First-principles data

Within DFT (r2SCAN), a (110) thin film of LiPd2Sn (~9 Å thick) (remark: doubtful) is found to have a DOS within ~0.2 eV of EF of 0.315 states/eV per atom. The (010) facet of TiMo in Cmmm (7.0 Å slab) was studied in DFT (PBE), where its vacuum work function equals 4.67 eV. Within DFT (PBEsol), the (001) surface of FeCoP in Pnma (9.7 Å film) is found to have a DOS within ~0.2 eV of EF of 0.752 states/eV per atom, a spin polarization ratio near the Fermi energy of -38.60 % and a maximum local spin moment of 2.010 Bohr magnetons. A neutral Sn-on-Se antisite in SnCdSeTe in R3m (28-atom cell, from the pure elements) was studied in DFT (PBE), where its ΔEf equals 1.32 eV.